Q: What does r²SCAN give for interstitial Cu in HfZrO4 (P21) (an ordered alloy) (remark: the spin is unsure; a lower state may be missing)?
A: The number of unpaired electrons in the +3 charge state is 0.0, the number of unpaired electrons in the +2 charge state is 1, the number of unpaired electrons in the +1 charge state is 0.0, the number of unpaired electrons in the -1 charge state is 0.0 and the Cu site-projected magnetic moment inside the PAW augmentation sphere, defect charge +2 is 0.54 Bohr magnetons.

Q: What does r2SCAN+rVV10 give for B-doped wurtzite AlN with B on 16.7% of cation sites, confined to alternate (0001) planes (fully relaxed Al40B8N48 supercell)?
A: The effective coordination number of Al is 4.0, the average bond length of Al is 1.878 Å, the effective coordination number of B is 3.5, the average bond length of B is 1.595 Å, the effective coordination number of N is 3.4 and the average bond length of N is 1.790 Å.

Q: What does r2SCAN with semicore states give for an O atom (bonded to 3 In at 2.07 to 2.14 Å) in a-InGaZnO (In:Ga:Zn = 3:1:2) (defect-free, melt-quenched sample 1) (remark: such values missed their lab check; a learned potential made the glass)?
A: The C_Q(¹⁷O) is 4.98 MHz.

Task: estimate the ωB97X-D3(BJ) result for the first-order saddle point on the gas-phase protolysis pathway from Co(CH2CHCH2)(CO)3 + HCl to CoCl(CO)3 + CH3CHCH2 (along the triplet reaction coordinate).
Answer: interatomic distance R(Co-C) of the cleaving bond 2.09 Å, Co–C Mayer BO (bond being broken) 0.74, interatomic distance R(H-Cl) of the cleaving bond 1.42 Å, H–Cl Mayer BO (bond being broken) 0.66, bond-forming Co···Cl distance 2.98 Å and MBO of the forming Co–Cl bond 0.20